1. S2V3 (I4/mmm): DFT-PBEsol density of states within about 0.2 eV of the Fermi energy 0.681 states/eV per atom
2. IrMo2Ni (Pmmm): DFT-PBEsol volume 13.7 Å^3/atom